Crystal; System; Functional; Remark; Result
Si DB with N_2O backbonding near the Si4O5N2/Si(001) interface; 4.1 Å into the amorphous Si4O5N2 from interface 1, total charge 0, reaction: Si-Cl + H2O → Si-OH + HCl; RPBE + transition-state theory with a kT/h prefactor; "one path at one site in one model; an end point may not be fully relaxed; the path dips below its start; not checked against measurements"; "log10(kf/s⁻¹) with zero-point energy correction at 125 °C 2.9; log10(kf/s⁻¹) with zero-point energy correction at 400 °C 7.2"
a Si dangling bond (backed by three O) near the interface of SiO2 on Si0.5Ge0.5(001) strained to Si; 3.6 Å into the amorphous SiO2 from interface 2, total charge 0, reaction: Si• + HF → Si-F + H; LC-ωPBE + transition-state theory with a kT/h prefactor; "one path at one site in one model; the released atom ends up bonded, not free; not checked against measurements"; "log10(kf/s⁻¹) with zero-point energy correction at 125 °C 1.4; log10(kf/s⁻¹) with zero-point energy correction at 400 °C 6.3"
gallium dangling bond back-bonded to three nitrogen atoms near the interface of SiO2 on polar Al0.25Ga0.75N faces; 0.6 Å into the Al0.25Ga0.75N from interface 1, the metal face, (0001), of Al0.25Ga0.75N against SiO2, total charge 0, reaction: Ga• + H2O → Ga-OH + H; RPBE + transition-state theory with a kT/h prefactor; "one path at one site in one model; the released atom ends up bonded, not free; may include a change elsewhere in the stack; the reactants have a lower arrangement; not checked against measurements"; "log10(kf/s⁻¹) with zero-point energy correction at 125 °C -2.9; log10(kf/s⁻¹) with zero-point energy correction at 400 °C 3.8"
a-HfO2/a-InGa3Zn2O8 interface with a nearby oxygen vacancy; 2.0 Å into the amorphous HfO2 from interface 2, total charge +2, reaction: H in the O vacancy + H on a nearby anion → the vacancy + H2; HISS + transition-state theory with a kT/h prefactor; "one path at one site in one model; the reactants have a lower arrangement; not checked against measurements"; "log10(kf/s⁻¹) with zero-point energy correction at 125 °C 1.4; log10(kf/s⁻¹) with zero-point energy correction at 400 °C 6.3"
unsaturated bond on a Ge atom bonded to three O atoms, close to the interface of GeO2 on Ge(001); 3.7 Å into the amorphous GeO2 from interface 2, total charge 0, reaction: Ge• + H2 → Ge-H + H; RPBE + transition-state theory with a kT/h prefactor; "one path at one site in one model; not checked against measurements"; "log10(kf/s⁻¹) with zero-point energy correction at 125 °C -5.6; log10(kf/s⁻¹) with zero-point energy correction at 400 °C 2.2; log10(k_rev/s⁻¹) with zero-point energy correction at 125 °C 10.8; log10(k_rev/s⁻¹) with zero-point energy correction at 400 °C 11.9"
a regular Hf-O bond near the interface of amorphous HfO2 on amorphous In2O3; 2.0 Å into the amorphous HfO2 from interface 1, total charge 0, reaction: Hf-O + H2O → Hf-OH + H-O; RPBE + transition-state theory with a kT/h prefactor; "one path at one site in one model; the bonds that change differ from those named; may include a change elsewhere in the stack; not checked against measurements"; "log10(kf/s⁻¹) with zero-point energy correction at 125 °C -0.8; log10(kf/s⁻¹) with zero-point energy correction at 400 °C 5.0; log10(k_rev/s⁻¹) with zero-point energy correction at 125 °C -4.1; log10(k_rev/s⁻¹) with zero-point energy correction at 400 °C 3.1"
As dangling bond, one As, one Ga and one In backbond, near the Al2O3/In0.5Ga0.5As(001) interface with As-terminated In0.5Ga0.5As; 1.4 Å into the In0.5Ga0.5As from interface 2, the lower As-terminated (001) face of In0.5Ga0.5As against Al2O3, total charge +1, reaction: As-H + H on an anion → bare As + H2; HISS + transition-state theory with a kT/h prefactor; "one path at one site in one model; the bonds that change differ from those named; more than one step, with one saddle converged; not checked against measurements"; "log10(kf/s⁻¹) with zero-point energy correction at 125 °C -0.6; log10(kf/s⁻¹) with zero-point energy correction at 400 °C 5.1"
an O vacancy near the interface of amorphous Al2O3 on amorphous InGaZnO4; 0.2 Å into the amorphous InGaZnO4 from interface 1, total charge +1, reaction: H in the O vacancy → the vacancy + H on a nearby anion; r2SCAN + transition-state theory with a kT/h prefactor; "one path at one site in one model; not checked against measurements"; "log10(kf/s⁻¹) with zero-point energy correction at 125 °C -6.7; log10(kf/s⁻¹) with zero-point energy correction at 400 °C 1.5"
a Si dangling bond (backed by two Si and one O) near the interface of Al2O3 on Si(001); 0.6 Å into the Si from interface 1, the upper (001) face of Si against Al2O3, total charge 0, reaction: Si• + HF → Si-F + H; RPBE + transition-state theory with a kT/h prefactor; "one path at one site in one model; a route with other bond changes is lower; the released atom ends up bonded, not free; not checked against measurements"; "log10(kf/s⁻¹) with zero-point energy correction at 125 °C -1.0; log10(kf/s⁻¹) with zero-point energy correction at 400 °C 4.9; log10(k_rev/s⁻¹) with zero-point energy correction at 125 °C -4.3; log10(k_rev/s⁻¹) with zero-point energy correction at 400 °C 3.0"
an O vacancy near the interface of amorphous Al2O3 on amorphous InGaZn4O7; 2.2 Å into the amorphous InGaZn4O7 from interface 1, total charge +1, reaction: H in the O vacancy → the vacancy + H on a nearby anion; HISS + transition-state theory with a kT/h prefactor; "one path at one site in one model; not checked against measurements"; "log10(kf/s⁻¹) with zero-point energy correction at 125 °C -10.2; log10(kf/s⁻¹) with zero-point energy correction at 400 °C -0.5; log10(k_rev/s⁻¹) with zero-point energy correction at 125 °C -5.3; log10(k_rev/s⁻¹) with zero-point energy correction at 400 °C 2.4"
normal Al-O bond near the interface of amorphous Al2O3 on bixbyite In2O3(001); 2.0 Å into the amorphous Al2O3 from interface 2, total charge 0, reaction: Al-O + H2 → Al-H + H-O; r2SCAN + transition-state theory with a kT/h prefactor; "one path at one site in one model; may include a change elsewhere in the stack; an end point may not be fully relaxed; the path dips below its start; not checked against measurements"; "log10(kf/s⁻¹) with zero-point energy correction at 125 °C 10.1; log10(kf/s⁻¹) with zero-point energy correction at 400 °C 11.5"
Si3≡Si• dangling bond near the SiO2/Si(001) interface, model 3; 0.8 Å into the Si from interface 2, total charge -1, reaction: Si-H + H in a bond of the channel → bare Si + H2; HSE06 + transition-state theory with a kT/h prefactor; "one path at one site in one model; the bonds that change differ from those named; the reactants have a lower arrangement; this method missed its lab check"; "log10(kf/s⁻¹) with zero-point energy correction at 125 °C 3.4; log10(kf/s⁻¹) with zero-point energy correction at 400 °C 7.5"